Within r2SCAN meta-GGA, a C dangling bond (backed by three C) with added H near the interface of SiO2 on diamond(111) (0.9 Å into the diamond from interface 2) (remark: one site in one model; this method missed its lab check) is found to have a C-H bond distance, charge state 0 of 1.085 Å, a harmonic C-H stretch wavenumber, charge state 0 of 3142 1/cm, a C-H stretching-mode wavenumber including anharmonicity, charge state 0 of 3028 1/cm, a harmonic ω(C-D) at charge state 0 of 2307 1/cm and an anharmonic C-deuterium stretching vibrational frequency in the 0 charge state of 2245 1/cm.